First-principles data

Q: What does DFT (LDA) give for HfMoC2 (R-3m)?
A: The density of states within about 0.2 eV of the Fermi level is 0.308 states/eV per atom and the mean Fermi velocity is 5.300 10⁵ m/s.

Task: estimate the PBEsol+SOC result for KIn2CP (P4mm) (-2.25% biaxial strain in the (110) plane) (remark: doubtful).
Answer: density of states within about 0.2 eV of the Fermi level 0.153 states/eV per atom

Q: What does DFT-PBEsol give for AgTlSe2 (P3m1) (remark: doubtful: the k-mesh, or the interpolation on it, may be too coarse)?
A: The density of states within about 0.2 eV of the Fermi level is 0.270 states/eV per atom and the mean Fermi velocity is 2.617 10⁵ m/s.

Task: estimate the DFT (LDA) result for Al2Ga2N3As (P3m1).
Answer: density of states within about 0.2 eV of the Fermi level 0.144 states/eV per atom

Task: estimate the DFT (LDA) result for Ta4C5 (I4/m).
Answer: density of states within about 0.2 eV of the Fermi level 0.381 states/eV per atom

Q: What does DFT-PBE give for MoCo2Si6 (P-3m1) (at 5 GPa)?
A: The density of states within about 0.2 eV of the Fermi level is 0.365 states/eV per atom.

Q: What does r²SCAN+rVV10 give for TaWN2 (P3m1) (+1.6% biaxial strain in the (0001) plane, other dimensions held)?
A: The density of states within about 0.2 eV of the Fermi level is 0.592 states/eV per atom.

Task: estimate the AM05 result for ScCd2 (P6/mmm) (at 3 GPa).
Answer: density of states within about 0.2 eV of the Fermi level 0.737 states/eV per atom and mean Fermi velocity 4.908 10⁵ m/s